Calculated properties

InGaZnO4 (amorphous), mean spectrum of 8 random O atoms, defect-free, melt-quenched sample 2, broadened by 1 eV, energy scale aligned to the experimental peak of ZnO by LAK with a full core hole on r2SCAN geometries (remark: not checked against measurements; a learned potential made the glass) → peak cross-section of the O K-edge absorption (1st of 2 peaks) 0.88 Mb, peak cross-section of the O K-edge absorption (2nd of 2 peaks) 0.80 Mb